Calculated properties

TaNbGe (Fmmm), on the lattice of TaNbSi by HSE -> calculated energy band gap 0.00 eV